Within r2SCAN+rVV10, Na4TlCl5 (Immm, No. 71) is found to have a ΔEf of -1.92 eV/atom.

Within r2SCAN+rVV10, RbTmSiSe4 (P21/m, No. 11) is found to have a ΔEf of -1.41 eV/atom.

Within r2SCAN + SOC, KBaTaS4 (P21/m, No. 11) is found to have a spin splitting ΔEVB of 0.00 meV, a linear spin-splitting coefficient for holes of 0.00 eV Å, a spin splitting ΔCB of 0.00 meV and a CB spin-splitting coefficient α of 0.00 eV Å.

Ag4InBi (F-43m, No. 216) was studied in r2SCAN, where its N(EF) equals 0.29 per eV per atom.

Within r2SCAN, Ag8Se (I4/mmm, No. 139) is found to have an ωp of 3.93 eV, an RMS Fermi velocity of 6.74 ×10⁵ m/s, a ρλ of 23.0 ×10⁻¹⁶ Ω m², a lowest Drude plasma frequency of 3.80 eV, a maximum plasma frequency of 3.99 eV and a ρλ product along the best axis of 21.9 ×10⁻¹⁶ Ω m².

RbLaCdCl6 (P-31c, No. 163) was studied in r2SCAN+rVV10, where its me* (DOS) equals 1.6 m0, its conduction-band effective DOS at 300 K equals 4.9e+19 cm⁻³, its spacing of the two lowest CBs equals 0.00 eV, its effective hole mass equals 19 m0, its DOS effective mass m*_DOS (holes) equals 19 m0 and its NV (300 K) equals 2.1e+21 cm⁻³.

Within r2SCAN+U, Sr3Fe2RuO9 (P4/mmm, No. 123) is found to have a N(EF) of 0.062 per eV per atom.

HfZrPd2 (Amm2, No. 38) was studied in r2SCAN, where its color coordinate L* equals 77, its CIE a* equals 1, its color parameter b* equals 7 and its chroma in the CIE L*a*b* colour space equals 7.